When NpH2F4 [P2/m] is calculated with HSE, the theoretical bandgap is 3.5 eV.